DFT results

hydroxylated (101) face of α-cristobalite SiO₂ with 4.9 OH nm⁻² present as single silanols, band of the O-H stretch of weakly hydrogen-bonded OH bonded to Si (the lower in wavenumber of 2 such; one mode per cell) at the reacting site before the step O-HfBr3* + H → O-HfBr2* + HBr (earlier: HfBr4 binds at O-H and loses Br as HBr), 1.6 nm² cell by r2SCAN+rVV10 (remark: such values missed their lab check in r2SCAN+rVV10) => ν̃_harm 3627 cm⁻¹, harmonic frequency of the deuterated isotopologue (D replacing H) 2642 cm⁻¹
Si₃N₄, recoil event initiated on the silicon sublattice, β-Si3N4 structure, bonded to 4 N, 182-atom cell at 0 K, kicked along [-0.54 0.06 0.49 -1], 34° from pointing at a bonded neighbour, on a line that passes 0.3 Å from the Si atom 3.0 Å ahead, one trajectory after a recoil of 97.2 eV by r2SCAN molecular dynamics => kinetic energy of the primary knock-on atom at 412.7 fs 0.11 eV
MgO, nitrogen replacing oxygen next to interstitial hydrogen, charge +1, spin 1/2, about Cs symmetry, nucleus: O with 6 Mg at 2.10 to 2.16 Å and 1 H at 2.15 Å, 2.91 Å from the atom with the most spin, mean of 2 alike by r2SCAN on HSE06 geometries => electric quadrupole interaction constant eQV_zz/h of O-17 0.77 MHz, net spin within the atom's Voronoi cell 0.027 electrons
a free-standing (111) film of 8 cation layers cut from non-polar orthorhombic (Pbcn) HfO2, indexed on a 4.9 × 5.7 × 5.2 Å cell, bare by one-shot HSE06 on r2SCAN+rVV10 orbitals and geometries (remark: not checked against measurements; it may have no barrier to the lower form; only metastable) => surface energy σ (mean of both faces) 1.35 J m⁻², ΔE vs. bulk monoclinic (P21/c) 319.2 meV per cation
amorphous oxide of In and Zn in the atomic ratio 1:3, nearest metal to an H on metal at an O vacancy holding two H (charge +2) by LAK ΔSCF on r2SCAN geometries (remark: not checked against measurements; a learned potential made the glass; without the cell's charged background, about 0.2 eV higher per unit of positive charge) => mean Zn 2p core-level binding-energy shift over 5 Zn sites (relative to the Zn mean in the defect-free film) 0.52 eV, min. ΔBE(Zn 2p) (5 Zn sites, vs. mean Zn BE of the defect-free film) 0.23 eV, highest Zn 2p core-level shift among 5 Zn sites, relative to the mean Zn 2p binding energy of the defect-free film 0.91 eV
Ga on Hf's site near the interface of amorphous HfO2 on amorphous InGa3Zn2O8, 6.1 Å into the amorphous HfO2 from interface 1, at a site bonded to 7 O by HSE06 (remark: one site in one model; includes a wider rearrangement of the stack; involves a charge at which the stack's own anions bond to each other; this method missed its lab check) => (+1/-1) charge transition level above the VBM of amorphous HfO₂ 1.28 eV, E_CBM(a-HfO₂) − ε(+1/-1) 4.27 eV
amorphous oxide of Ga and Zn in the atomic ratio 2:1, Ga atom (bonded to 4 O; 3.17 Å from the defect) at interstitial H (charge -1; as H on metal; nearest metals Ga at 1.6 Å, Ga at 2.5 Å, Ga at 2.9 Å, Ga at 3.0 Å and Ga at 3.2 Å) by LAK on r2SCAN geometries (remark: such values missed their lab check; a learned potential made the glass; usually not the lowest form at this charge) => nuclear quadrupole coupling constant C_Q of ⁷¹Ga 18.2 MHz
GaN, scandium replacing gallium next to silicon replacing gallium, charge +1, C1 symmetry, local vibrational mode: the 2nd highest of 7, mainly a stretch of N-Si by HSE06 at r2SCAN's lattice => ν_harm 795 cm⁻¹
H₂* on Al/Ni-terminated NiAl(110) precovered with 7.5 I*/nm², 0.94 nm² cell by optB88-vdW//rev-vdW-DF2 (remark: the same calculation in rev-vdW-DF2 missed its lab check on clean surfaces) => adsorbate binding energy (negative = attractive) -0.07 eV, adsorption energy penalty vs. the clean surface (positive = weaker binding) -0.02 eV
zinc-blende InP in F-43m, S on P's site next to a vacancy of In, charge -2, atom: S with 3 In at 2.55 Å, part of the defect by r2SCAN ΔSCF (remark: such values missed their lab check, which had only other elements; one k-point can split like atoms by about 0.3 eV) => S 2p core-level shift with respect to S_P in the +1 charge state -1.25 eV, initial-state contribution to the S 2p core-level shift relative to substitutional S on the P site in charge state +1 -1.32 eV, final-state screening term in ΔE_B(S 2p) relative to S_P(q = +1) 0.07 eV
gallium substituting for hafnium near the interface of amorphous HfO₂ on amorphous In₃GaZn₂O₈, 0.1 Å into the amorphous In3GaZn2O8 from interface 1, at a site bonded to 6 O by TASK (remark: one site in one model; a metastable level in HSE06; the glass itself may hold the carrier; involves a charge at which the stack's own anions bond to each other; the same calculation in HSE06 missed its lab check) => (+1/0) charge transition level above the VBM of amorphous In₃GaZn₂O₈ 0.52 eV
amorphous Ga-Zn oxide (Ga:Zn = 5:1), O atom (bonded to 3 Ga and 1 Zn; 3.19 Å from the defect) at interstitial H (charge -1; as H on metal; nearest metals Ga at 1.6 Å, Ga at 2.3 Å, Ga at 2.6 Å, Ga at 3.0 Å and Ga at 3.2 Å) by r2SCAN (remark: not checked against measurements; a learned potential made the glass; usually not the lowest form at this charge; without the cell's charged background, about 0.2 eV higher per unit of positive charge; with the core hole its sign may differ) => initial-state oxygen 1s core-electron binding energy minus its mean value in the film without defects -0.04 eV, ΔE_B(O 1s, initial state) with respect to the same site in the defect-free cell 0.08 eV
O vacancy with added H near the interface of Hf₀.₅Zr₀.₅O₂/SiO₂ on Si(001), 0.1 Å into the amorphous Hf0.5Zr0.5O2 from interface 2, the first interface of SiO2 with Hf0.5Zr0.5O2 by HISS (remark: one site in one model; not checked against measurements) => E_b vs. free H atom (E_F = E_C of Si, positive if bound) 2.26 eV
•Ga≡N3 defect near the interface of SiO₂ on polar-face GaN, 0.7 Å into the GaN from interface 1, the Ga face, (0001), of GaN against SiO2, total charge 0, reaction: Ga• + H2S → Ga-SH + H by HSE06 (remark: one path at one site in one model; the dangling bond's spin starts on another atom; the released atom ends up bonded, not free; not checked against measurements) => energy difference between final and initial states, E_f − E_i 0.61 eV
amorphous In-Ga-Zn oxide (In:Ga:Zn = 3:2:1), In atom (neighbours O at 2.07, 2.13, 2.18, 2.21, 2.26 and 2.31 Å; nearest metal In at 2.96 Å; 2.97 Å from the defect) at interstitial H (charge +1; as a hydroxyl; nearest metals In at 2.6 Å, In at 2.7 Å, In at 2.7 Å, Ga at 2.8 Å and In at 3.0 Å) by r2SCAN (remark: such values missed their lab check, which had only other elements; a learned potential made the glass) => C_Q (e²qQ/h) of ¹¹⁵In 109 MHz, EFG asymmetry parameter η 0.66
Si(100) 2×1 with both atoms of every dimer bearing one F, etch step (*Si)2(*SiF)SiF + Br(g) → (*Si)2SiBrF + *SiF• (Br• breaking the Si-Si dimer bond), 1.18 nm² cell by RPBE//r2SCAN+rVV10 (remark: not checked against measurements; without the halogen atom's spin-orbit coupling) => reaction energy from the separated reactants to the product -1.10 eV
TiSi2 in Cmcm, I trapped at a vacancy of Ti by RPBE on rescaled r2SCAN geometries (remark: not checked against measurements; the lowest interstitial has a host atom off its site, which may take a high barrier to reach; the small cell strains the interstitial, raising its energy) => log10 of the vacancy concentration per host atom required to trap 50% of the I at 100 °C -43.2, log10 of the vacancy concentration per host atom required to trap 50% of the I at 400 °C -24.2, log10 of the vacancy concentration per host atom required to trap 50% of the I at 800 °C -15.3
(101̄4) surface of MnCl₂, reaction Mn* + 2 Cl* + HNMe2(g) → Mn vacancy + MnCl(NMe2)(g) + HCl(g) at a top Mn atom (originally bonded to 5 Cl), 1.58 nm² cell by rev-vdW-DF2//r2SCAN+rVV10 (remark: r2SCAN+rVV10 missed its lab check on which materials etch) => energy of the overall reaction per atom removed 3.44 eV
amorphous In2O3, O atom (bonded to 4 In; 3.84 Å from the defect) at interstitial H (charge -1; as H on metal; nearest metals In at 1.8 Å, In at 2.0 Å, In at 2.9 Å, In at 3.1 Å and In at 3.1 Å) by r2SCAN (remark: such values missed their lab check; a learned potential made the glass; usually not the lowest form at this charge; includes a lasting rearrangement of the glass) => C_Q (e²qQ/h) of ¹⁷O 1.23 MHz, EFG asymmetry parameter η 0.57
ZnO, silver replacing zinc next to aluminum replacing zinc, charge +1, spin 1/2, about C1 symmetry, nucleus: O with 3 Zn at 1.94 to 1.99 Å and 1 Ag at 2.13 Å, 2.13 Å from the atom with the most spin by r2SCAN on HSE06 geometries (remark: in a test radical the isotropic part was over 25% off the all-electron value) => isotropic hyperfine parameter a for ¹⁷O -17.2 MHz, anisotropic ¹⁷O hyperfine coupling constant b (A∥ = a + 2b) -16.9 MHz
nitrogen substituting for oxygen near the interface of amorphous Al₂O₃ on amorphous In₃GaZn₂O₈, 5.3 Å into the amorphous Al2O3 from interface 1, at a site bonded to 4 Al by r2SCAN (remark: one site in one model; the same calculation in HSE06 missed its lab check) => effective U for charge state 0 0.77 eV
an O vacancy near the interface of Al2O3 on In-terminated InP(001), 4.6 Å into the amorphous Al2O3 from interface 1, the upper cation-terminated (001) face of InP against Al2O3, at a site bonded to 3 Al, Fermi level at the VBM of InP, against O2 molecules by HISS (remark: one site in one model; a charge may be bound only by the small cell; a lower structure may be missing; not checked against measurements) => defect formation energy in charge state +2 0.50 eV
loss of one I from adsorbed SiIOC(CH₃)(CHC(CH₃)(O)) to adsorbed SiOC(CH₃)(CHC(CH₃)(O)) plus adsorbed I on Sc/Si-terminated ScSi(010) in the c < a < b setting by r2SCAN+rVV10//rev-vdW-DF2 (remark: the same calculation in rev-vdW-DF2 missed its lab check) => E_TS − E_IS, with the adsorbed reactant as initial state 0.08 eV
bixbyite Y₂O₃, aluminum replacing yttrium next to a native oxygen interstitial, charge +2, on the Y site with 6 O at 2.25 to 2.33 Å, atom: Al with 5 O at 1.83 to 1.95 Å, part of the defect by PBEsol ΔSCF on r2SCAN geometries (remark: such values missed their lab check, which had only other elements) => Al 2p core-level shift with respect to Al_Y in the 0 charge state 0.80 eV